| compound | space group | functional | volume [Å³ per atom] |
|---|---|---|---|
| monoclinic Nb5C4 | C2/m, #12 | r2SCAN meta-GGA | 12.3 |